Computed values

formula	system	theory	remark	result
single Ru adatom on bare CoSi2(111), ending in a Si-Co-Si trilayer	-	r²SCAN+rVV10	functionals disagree on its spin	distance to the nearest Si atom (at its lowest site) 2.33 Å; height above the clean surface's outermost atom (at its lowest site) 0.75 Å; Bader charge (at its lowest site) -0.61 e; magnitude of its Hirshfeld spin moment (at its lowest site) 1.08 μB
a-HfO2 (6.7 OH/nm²)	trichloro(cyclopentadienyl)hafnium adsorbed, 1.19 nm² supercell	transition-state theory on HSE06-D3(BJ)//r²SCAN+rVV10	not checked against measurements; one patch of a glass that a learned potential made	Arrhenius activation energy of molecular desorption (250 °C) 2.42 eV; log10 of the rate constant of molecular desorption in s⁻¹ (150 °C) -9.7; log10 of the rate constant of molecular desorption in s⁻¹ (250 °C) -4.1; log10 of the rate constant of molecular desorption in s⁻¹ (350 °C) -0.4; log10 of the rate constant of molecular desorption in s⁻¹ (450 °C) 2.3
wurtzite GaN with Zn on 2.08% of the cation sites and O on 2.08% of the anion sites	zero stress, one Ga47ZnN47O SQS supercell, coherent switching path through the planar layered-hexagonal structure	r²SCAN+rVV10	-	spontaneous polarization (half the charge switched along c) 133.1 μC/cm²; mean travel of the anions relative to the cations 1.277 Å; effective charge of an anion over its travel -2.95 e
bare (0001) face of ruthenium	inhibitor layer of FC6H4NH2 (bound by FC6H4NH2 → C6H5NF* + ½ H2), 1.57 nm² supercell	r²SCAN+rVV10	this method missed its lab check on layers' densities and losses	reaction energy per added molecule (from 0 to 0.6 per nm²) -2.64 eV; reaction energy per added molecule (from 0.6 to 1.3 per nm²) -2.61 eV; reaction energy per added molecule (from 1.3 to 1.9 per nm²) -2.47 eV; reaction energy per added molecule (from 1.9 to 2.5 per nm²) -0.95 eV; reaction energy per added molecule (from 2.5 to 3.2 per nm²) -0.61 eV
SiHCl3 on partially silylated alpha-cristobalite SiO2(101) with 2.4 OSiMe3 and 2.4 OH per nm²	adsorbed without dissociation, 0.61/nm²	r²SCAN+rVV10	one of several forms of this termination	shortest nonbonded distance from adsorbate Cl to surface H 2.94 Å; largest change in Si-Cl bond length on adsorption 0.004 Å; largest change in Si-H bond length on adsorption -0.002 Å
splitting of CHCCC* into co-products CHC* and C2* on the (321) face of molybdenum	-	rev-vdW-DF2	-	C-C distance in the transition state (breaking bond) 1.95 Å; magnitude of the transition state's imaginary frequency (rigid slab) 229 cm-1; net Bader charge on the adsorbate in the transition state -2.61 e; zero-point correction to the forward barrier -0.05 eV
Na on free-standing 1L h-BN with a V_B under +4% biaxial strain (tensile)	-	rev-vdW-DF2 on r²SCAN+rVV10 geometries	not checked against measurements; leaving the opening costs more	barrier to pass through the sheet from where it lands 2.29 eV
an extra Ru atom in hydrogenated amorphous silicon nitride (SiN:H) with 20% H	charge +2, Fermi level at mid-gap, mean over cells' lowest sites	HSE06 on r²SCAN geometries	not checked against measurements; the glass is a bond-switching model; the glass settled further in some cells	solution energy (against a free Ru atom) -1.93 eV
clean NiSi(010) facet (space group No. 62 in the Pnma setting, shortest lattice vector b)	reaction [C4H9S]* + HfCl4 → Cl* + [C4H9S]HfCl3 at a full inhibitor layer of butanethiol (bound by BuSH → C4H9S* + H*; 4.4 per nm²), less one molecule per cell,, 1.13 nm² supercell	r²SCAN+rVV10	not checked against measurements; the reference layer relaxed to a lower form; the separated products may be too high; the slab has a lower form	reaction energy (from the separated reactants to the separated products) 0.88 eV
thermal atomic layer deposition of TaSi2 on the silicon-terminated (10-12) surface of TaSi2 from Ta(N(CH3)2)5 followed by SiH3Cl	doses: 10 Pa for 2 s then 100 Pa for 10 s, with 5 s purges	a mean-field microkinetic model on RPBE//rev-vdW-DF2 (worse than guessing on published processes)	this model missed its lab check; the model has no sink for the precursor's carbon, so any that stays limits growth; saturation is unsure, as dense layers rebuild the surface; no growth of TaSi2; that may be false, as this functional puts deposition too far uphill	net Si growth per cycle (400 °C) 0.00 atoms/nm²; net Ta growth per cycle (400 °C) 0.00 atoms/nm²
gaseous RhF5	name: rhodium pentafluoride	binary-encounter-Bethe (BEB) theory on Hartree-Fock orbitals with an ωB97M-V threshold	not checked against measurements; its ionization threshold is unsure; Hartree-Fock's electronic state may differ from DFT's	total electron-impact ionization cross section at 200 eV 7.63 Å²; total electron-impact ionization cross section at 500 eV 5.25 Å²; total electron-impact ionization cross section at 1000 eV 3.40 Å²
two-atom system of uncharged S and Pd in free space	lowest electronic state found, relative to the separated-atom limit	scalar-relativistic CCSD(T)	not checked against measurements	interaction energy (1.2 Å apart) 37.52 eV; interaction energy (1.3 Å apart) 22.39 eV; interaction energy (1.4 Å apart) 12.75 eV; interaction energy (1.5 Å apart) 6.544 eV; interaction energy (1.6 Å apart) 2.575 eV; interaction energy (1.8 Å apart) -1.385 eV
two-atom system of uncharged P and Rh in free space	Φ = V/V_C, with V_C the bare-nucleus Coulomb repulsion, lowest electronic state found	scalar-relativistic r²SCAN	not checked against measurements	screening function (0.2 Å apart) 0.247; screening function (0.25 Å apart) 0.189; screening function (0.3 Å apart) 0.150; screening function (0.35 Å apart) 0.122; screening function (0.4 Å apart) 0.0982; screening function (0.45 Å apart) 0.0788
the gas-phase reaction AlBrCl2 → AlBrCl + Cl	-	ωB97M-V//PBE0-D3(BJ)	not checked against measurements	reaction enthalpy at 298 K 484.2 kJ/mol
amorphous In2O3	In atom (with a share of the trapped electrons; neighbours O at 2.05, 2.10, 2.24 and 2.38 Å; nearest metal In at 2.89 Å; 2.71 Å from the defect) at interstitial H (charge -1; as a hydroxyl; nearest metals In at 2.7 Å, In at 2.7 Å, In at 2.8 Å, In at 3.0 Å and In at 3.1 Å)	LAK on r²SCAN geometries	such values missed their lab check, which had only other elements; a learned potential made the glass; it may ionize in a larger cell; metals trap two of the electrons, and in HSE06 such forms are almost never as stable as charge +1	quadrupole coupling C_Q of ¹¹⁵In 237 MHz; field-gradient asymmetry η 0.30
V_O in amorphous In-Ga-Zn-O (In:Ga:Zn = 3:1:2 at. ratio)	168-atom cell, configuration 4	r2SCAN	a learned potential made the glass; not checked against measurements; corrected for the glass's own relaxation	long-range migration barrier from the deepest site (charge +2) 1.53 eV
MeSO3H adsorbed on hydroxylated monoclinic ZrO2(-111), with 4.5 bridging OH per nm²	coverage 0.75 per nm², reacted: split into CH3SO3 (on Zr) and H (on O), 1 O-H bond opened	HSE06-D3//r²SCAN+rVV10	not checked against measurements; other products may be lower	reactive adsorption energy from the gas (negative if exothermic) -2.94 eV
gas-phase dissociative electron attachment e⁻ + MoO2(OMe)2 → MoO(OMe)2 + O⁻	-	B2GP-PLYP-D3(BJ)//ωB97X-D3(BJ)	not checked against measurements; a ground state's spin is unsure	thermochemical threshold energy at 0 K 5.43 eV
clean α-Al2O3(0001)	Hf atom (bonded to 4 N, and to 3 O of the surface) of intact adsorbed Hf(NEtMe)4, areal coverage of 0.73 per square nanometer	HSE06 ΔSCF on r²SCAN+rVV10 geometries	not checked against measurements; less sure for a transition metal in a compound	core-level Hf 4f7/2 binding-energy shift (relative to Hf bonded to 4 N in gaseous Hf(NEtMe)4) 1.87 eV
amorphous InGaZnO4 (cooled at 3 K/ps)	Zn atom (with a share of the trapped electrons; neighbours O at 1.98, 1.99 and 2.05 Å; nearest metal Ga at 2.51 Å; 1.45 Å from the defect) at an O vacancy (charge 0; the missing O was bonded to 2 Ga and 1 Zn; nearest metals Ga at 1.4 Å, Zn at 1.4 Å, Ga at 2.1 Å, Zn at 3.5 Å and Zn at 3.6 Å)	r2SCAN	not checked against measurements; a learned potential made the glass; with the core hole its sign may differ	initial-state Zn 1s binding-energy shift (relative to its element's mean in the defect-free film) 0.17 eV; initial-state Zn 1s binding-energy shift (relative to the same atom without the defect) 0.59 eV
Al at the Σ13 (320)[001] STGB in fcc Cu	solute replacing Cu at 2.7 Å from the GB plane, coverage of 1 atom per 0.69 nm²	r2SCAN	this method missed its lab check	segregation energy from a substitutional site in bulk Cu (negative if bound) -0.02 eV
individual copper atom adsorbed on the (111) surface of rhodium under an equibiaxial compressive strain of 3%	-	PBEsol	-	distance to the nearest Rh atom (at its lowest site) 2.47 Å; height above the clean surface's outermost atom (at its lowest site) 1.95 Å; Bader charge (at its lowest site) 0.20 e; magnitude of its Hirshfeld spin moment (at its lowest site) 0.00 μB; energy in the hcp hollow less that in the fcc hollow 0.028 eV
gas-phase reaction HfEt4 → HfHEt3 + C2H4	-	ωB97M-V//PBE0-D3(BJ)	not checked against measurements; the saddle lies below the separated products	activation enthalpy at 298 K (one step) 105.3 kJ/mol; Gibbs energy of activation at 298 K and 1 bar (one step) 118 kJ/mol; Gibbs energy of activation at 500 K and 1 bar (one step) 123 kJ/mol; Gibbs energy of activation at 700 K and 1 bar (one step) 127 kJ/mol
Al(CH2CHCH2)(N(CH3)2)2 adsorbed on the mixed Al/Ir termination of IrAl(110)	-	r²SCAN+rVV10//rev-vdW-DF2	the same calculation in rev-vdW-DF2 missed its lab check on binding energies	harmonic free energy of adsorption at 10 Pa (200 °C) -2.13 eV; harmonic free energy of adsorption at 10 Pa (300 °C) -1.77 eV; harmonic free energy of adsorption at 10 Pa (400 °C) -1.41 eV